First-principles data

According to HISS, Os on the Ga site in InGaZnO4 in P2/m, No. 10 (ordered cation arrangement, net magnetization 2 μB (q = +1), 3 μB (q = 0)) (remark: a lower electronic state was found; such barriers missed their lab check, and real ones can be far lower) has an electron capture barrier Eb (classical, CCD, initial charge state q = +1) of 0.06 eV, an activation barrier for capture of an electron at charge +1, Marcus model of 0.05 eV, a classical barrier for hole capture at charge state 0 (configuration-coordinate diagram) of 0.85 eV and an activation barrier for capture of a hole at charge 0, Marcus model of 0.64 eV.
At the HSE06 hybrid DFT level, C on the B site in BN in F-43m, No. 216 (ground-state configuration in each charge state) (remark: not checked against measurements) shows a one third of the trace of the isotropic elastic dipole tensor, Tr(P)/3, in the +1 charge state with the Fermi energy at the valence-band edge (positive if the defect expands the lattice) of -3.1 eV.
According to RPBE on r²SCAN geometries, diffusion of interstitial W in Ti2CN in I41/amd, No. 141 (ordered alloy) (remark: not checked against measurements) has a migration barrier Em (∥ [100]) of 1.02 eV, an activation energy for migration in three dimensions of 1.24 eV, a formation energy of the highest transition state for W migration, referenced to bulk W of 10.96 eV, an E_int − E_min, with E_int for the true interstitial and E_min for the lowest-energy form, on a host site of 0.00 eV and an activation energy for migration as a true interstitial, with no stop on a host atom's site of 1.24 eV.
According to r²SCAN+rVV10, AlN, layered hexagonal, buckling suppressed by constraint, In dopant on 16.7% of cation sites (Al40In8N48 SQS supercell, one configuration, coherent with wurtzite (0001) at -3% biaxial strain) (remark: not checked against measurements) has an a-axis lattice parameter of 3.077 angstrom and a c-axis length of 5.451 angstrom.
According to LAK on r²SCAN geometries, an O atom (bonded to 1 Ga and 2 Zn; 3.34 Å from the defect) at an O vacancy (charge +2; the missing O was bonded to 1 In, 1 Ga and 2 Zn; nearest metals Zn at 2.0 Å, Zn at 2.3 Å, In at 2.6 Å, Ga at 2.9 Å and Ga at 3.2 Å) in amorphous mixed oxide of indium, gallium and zinc in the atomic proportions 5:1:3 (remark: such values missed their lab check; a learned potential made the glass; includes a lasting rearrangement of the glass) has a ¹⁷O quadrupolar coupling constant C_Q of 3.38 MHz.
According to HSE06 on r²SCAN geometries, interstitial H (charge 0; as H on metal; nearest metals Zn at 1.7 Å, Zn at 1.7 Å, Ga at 2.9 Å, Zn at 3.0 Å and Zn at 3.1 Å) in amorphous Ga-Zn-O with Ga:Zn = 1:5 (remark: not checked against measurements; a learned potential made the glass; the structure isn't a minimum in HSE06; this form is never the stable one in HSE06) has an rms width of the whole ESR spectrum from In, Ga and H hyperfine coupling of 9.2 mT, a second-moment width √M2 of the full In, Ga and H ESR hyperfine envelope omitting the nucleus with the largest share of M2 of 0.8 mT and a spin participation ratio (as a fraction of a cell of about 150 atoms) of 0.058.
According to r2SCAN meta-GGA, an O atom (bonded to 2 In and 1 Ga; 3.08 Å from the defect) at an O vacancy holding two H (charge +2; as one H on metal and a hydroxyl; the missing O was bonded to 1 In and 2 Ga; nearest metals In at 1.8 Å, Ga at 1.8 Å, Ga at 2.7 Å, Ga at 2.9 Å and Ga at 3.5 Å) in amorphous In-Ga-O with In:Ga = 3:1 (remark: not checked against measurements; a learned potential made the glass; without the cell's charged background, about 0.2 eV higher per unit of positive charge; with the core hole its sign may differ) has an initial-state O 1s binding energy relative to the average for oxygen in the defect-free film of 0.03 eV and a change in the atom's initial-state O 1s binding energy on introducing the defect of 0.27 eV.
At the RPBE level, Σ3 (111)[1-10] symmetric tilt grain boundary in fcc Rh (remark: the same calculation in r2SCAN missed its lab check; sensitive to the k-points) shows a σGB (grain boundary energy) of 0.107 J m⁻².